First-principles data

CoPdAgIn in Pmmm, orthorhombic, +4.5% shear strain between [001] and [010]
functional: LDA
remark: doubtful: it relaxed to a cell whose proportions differ from the given one's by over 8%
density of states within about 0.2 eV of the Fermi energy: 0.933 states/eV per atom
average Fermi velocity: 2.190 10⁵ m/s
spin polarisation near the Fermi level: -71.10 %
highest spin moment of any atom: 0.924 μB
energy relative to the unstrained structure: 5.411 meV atom⁻¹
shear stress component: 2.595 GPa

Au₄Cu in I4/mmm, tetragonal
functional: HSE12
density of states within about 0.2 eV of the Fermi energy: 0.200 states/eV per atom

Hf₃Fe₂Ni in P4/mmm, tetragonal
functional: WC
density of states within about 0.2 eV of the Fermi energy: 0.780 states/eV per atom

BaRh2Sn in R-3m, +0.75% uniaxial strain along [0001]
functional: HSE12s
density of states within about 0.2 eV of the Fermi energy: 0.325 states/eV per atom
average Fermi velocity: 6.557 10⁵ m/s
energy relative to the unstrained structure: 0.351 meV atom⁻¹
uniaxial stress σ (positive in tension): 0.505 GPa